{"formula": "ScZrNi4Ga2", "sg": "P-6m2", "xc": "DFT-r2SCAN", "resistivity from phonons at 300 K (in the basal plane) [μΩ cm]": 22.09, "resistivity from phonons at 300 K (along c) [μΩ cm]": 49.67, "electron-phonon coupling constant λ": 0.437, "electrons' mean free path at 300 K [nm]": 4.622}
{"formula": "face-centered cubic gold", "lab value": "band gap = 0 eV (a metal, no gap)", "xc": "DFT (LDA)", "computed band gap [eV]": 0.00}